DFT results

rVV10 gives AuPS2 [Cm, #8] (remark: without LO-TO splitting) a highest Γ-point phonon frequency of 624 cm⁻¹.
DFT-PBEsol predicts that Cl6MgSn [R-3, #148] has a K0 of 26 GPa.
DFT (LDA) predicts that CdMg2Te6Zn3 [P3m1, #156] (+2.4% (0001) biaxial strain) has a strain energy of 8.779 meV atom⁻¹ and a mean in-plane normal stress in the tension-positive convention of 1.877 GPa.
hybrid DFT (HSE06) gives Ir2TiWY [I-4m2, #119] a DOS within ~0.2 eV of EF of 0.560 states/eV per atom.